| Formula | System | Functional | Remark | Energy with respect to 0.667 rock-salt MgO + 0.333 wurtzite ZnO [meV per formula unit] |
|---|---|---|---|---|
| coherent, periodic multilayer of rock-salt-type MgO and ZnO with layers parallel to (001) | alternating 2 and 1 cation planes, zero stress | HSE06 on r2SCAN+rVV10 geometries | not checked against measurements | 83.9 |